First-principles data

| Formula | Space group | System | Functional | Specific surface energy [J/m2] |
|---|---|---|---|---|
| Ga3Al2P2As3 (11-20) surface | R3m | film thickness 4.0 Å | PBE | 0.52 |